Simulation summary

| Crystal | Symmetry | Functional | Result |
|---|---|---|---|
| O₆SeSrV | No. 163 | r²SCAN | rms atomic displacement of strontium per Cartesian direction at 0 K 0.042 angstrom; rms atomic displacement of vanadium per Cartesian direction at 0 K 0.040 angstrom; rms atomic displacement of selenium per Cartesian direction at 0 K 0.035 angstrom; rms atomic displacement of oxygen per Cartesian direction at 0 K 0.057 angstrom |
| Al₂O₆W | No. 136 | r²SCAN | rms atomic displacement of aluminum per Cartesian direction at 0 K 0.043 angstrom; rms atomic displacement of tungsten per Cartesian direction at 0 K 0.025 angstrom; rms atomic displacement of oxygen per Cartesian direction at 0 K 0.050 angstrom |